Simulation summary

Within DFT-r2SCAN, a monoclinic BaV2O6(010) slab (No. 14) (10.6 Å slab) is found to have a calculated smallest direct gap of 2.385 eV.
tetragonal FrCdP (No. 129) was studied in HSEsol+SOC, where its calculated smallest direct gap equals 0.638 eV and its hole mass (harmonic mean over directions) equals 0.193 m_e.
The (100) surface of Sc6AlN7 (C2/m) (9.8 Å film) was studied in DFT-PBEsol, where its calculated smallest direct gap equals 0.921 eV.
a β-NaFeO2-type CdGeN2(010) slab (10.3 Å slab) was studied in DFT-r2SCAN, where its calculated smallest direct gap equals 1.463 eV.